Simulation summary

[transition-state theory on optB88-vdW//r2SCAN+rVV10] amorphous Al2O3 with 7.2 OH/nm², reaction [C5H7O2]* + HfCl4 → Cl* + [C5H7O2]HfCl3* at a full inhibitor layer of acetylacetone (enol) (bound by Hacac + OH* → C5H7O2* + H2O; 3.6 per nm²), cell footprint 1.11 nm², gas pressure set to 10 Pa (remark: not checked against measurements; a product has no bond to the surface, and might desorb; an unconfirmed saddle; one patch of a glass that a learned potential made; the slab has a lower form; with estimated vibrations): log10 of the reverse rate constant in s⁻¹ at 250 °C = -3.1
[RPBE on rescaled r2SCAN geometries] IrSi in Pnma, No. 62, suspended 0.42 nm diameter [001]-oriented nanowire, modeled as a periodic Ir3Si3 cell of 6 atoms (remark: this method missed its lab check on elements' work functions; partly reconstructed from the ideal cut; counted from a Fermi level inside its gap): WF = 4.69 eV